RPBE run on Si diffusion along the Σ13 (431)[-111] symmetric tilt grain boundary in bcc W (remark: the same calculation in r2SCAN missed its lab check) finished: migration barrier of the Si_W–V_W complex in the [-111] direction = 1.69 eV, migration barrier of the Si_W–V_W complex in the [2-57] direction = 2.02 eV, Si interstitial(cy) migration barrier along [-111] = 0.81 eV, Si interstitial(cy) migration barrier along [2-57] = 3.31 eV
transition-state theory on HSE06//r2SCAN+rVV10 with r2SCAN+rVV10's prefactor run on single Si atom adsorbed on clean MgO(100) (remark: the same calculation in r2SCAN+rVV10 missed its lab check on barriers; assumes that the spin changes freely along the path) finished: adatom hop rate per path along the easy diffusion direction at 25 °C = 0.00080 s⁻¹, adatom hop rate per path along the easy diffusion direction at 100 °C = 1.0 s⁻¹, adatom hop rate per path along the easy diffusion direction at 250 °C = 3400 s⁻¹, adatom hop rate per path along the easy diffusion direction at 400 °C = 310000 s⁻¹